Computed values

| Compound | Method | Remark | Binding energy of the free neutral atom to the sheet (positive if bound) [eV] |
|---|---|---|---|
| interstitial Sn inside the layer in free-standing monolayer 1T-SnS2 | HSE06 | the same atoms are lower as another defect; not checked against measurements | 0.96 |
| Li adsorbed on free-standing monolayer 1T-PtSe₂ | r2SCAN+rVV10 | not checked against measurements | 2.14 |
| an adatom of I on free-standing monolayer 2H-WS2 | rev-vdW-DF2 | not checked against measurements | 0.62 |
| free-standing GaS monolayer with an Al adatom | r2SCAN+rVV10 | not checked against measurements | 0.81 |